Simulation summary

crystal & space group & theory & result & measured \\
\hline
SbTeSe & P-1 & r²SCAN+D4 & calculated density 5.88 g/cm3 & - \\
Ra3Cl & P6322 & r2SCAN meta-GGA & calculated density 5.08 g/cm3; energy relative to competing phases 65 meV per atom; cohesive energy per atom 2.43 eV atom⁻¹; N(E_F) 0.35 per eV per atom & - \\
orthorhombic MgGeN₂ & Pna2₁ & r2SCAN meta-GGA & calculated density 4.42 g/cm3; energy relative to competing phases -255 meV per atom; cohesive energy per atom 4.53 eV atom⁻¹ & density = 4.41 g/cm³ (X-ray density, X-ray powder diffraction) \\
Al₂SnSe₄ & Cccm & r²SCAN+rVV10 & calculated density 4.56 g/cm3; energy relative to competing phases 26 meV per atom; cohesive energy per atom 3.93 eV atom⁻¹ & - \\
TiWFe4Al2 & R3m & r2SCAN meta-GGA & calculated density 8.05 g/cm3; energy relative to competing phases 103 meV per atom; cohesive energy per atom 4.95 eV atom⁻¹; N(E_F) 0.67 per eV per atom & - \\
CeTh₂C₆ & C2/c & r2SCAN meta-GGA & calculated density 8.04 g/cm3; energy relative to competing phases 0 meV per atom; cohesive energy per atom 7.20 eV atom⁻¹; N(E_F) 0.51 per eV per atom & - \\
Tl₂CuVSe₄ & Fddd & r²SCAN+rVV10 & calculated density 6.61 g/cm3; energy relative to competing phases 5 meV per atom; cohesive energy per atom 3.67 eV atom⁻¹ & - \\
Ta3Au & P4/nmm & r2SCAN meta-GGA & calculated density 17.29 g/cm3; energy relative to competing phases 13 meV per atom; cohesive energy per atom 6.92 eV atom⁻¹; N(E_F) 0.75 per eV per atom & - \\
Cr₄O₃(AsO₄)₂ & P-1 & r2SCAN meta-GGA & calculated density 4.90 g/cm3; cohesive energy per atom 4.93 eV atom⁻¹ & - \\
Cu₂CdGe₃S₈ & P-4 & r2SCAN meta-GGA & calculated density 3.99 g/cm3; energy relative to competing phases 33 meV per atom; cohesive energy per atom 3.57 eV atom⁻¹ & - \\
Ba₂₆LuO₂₆N & Fm-3m & r²SCAN0 & calculated density 6.20 g/cm3; energy relative to competing phases 28 meV per atom & - \\
Fe₇Co₂ & P-3m1 & r2SCAN meta-GGA & calculated density 8.19 g/cm3; energy relative to competing phases 11 meV per atom; cohesive energy per atom 4.79 eV atom⁻¹; N(E_F) 0.33 per eV per atom & - \\